## InP(110)-supported Au_6 cluster (bare support)
r2SCAN+rVV10 results
remark: this method missed its lab check; reactions weren't searched for, so a lower one may exist
energy of the configuration with broken surface bonds relative to the lowest-energy intact one: -0.92 eV

## a 3-atom Ti cluster on α-cristobalite SiO2(101) with 4.9 single silanols per nm²
r2SCAN+rVV10 results
remark: this method missed its lab check; reactions weren't searched for, so a lower one may exist
energy of the configuration with broken surface bonds relative to the lowest-energy intact one: -6.26 eV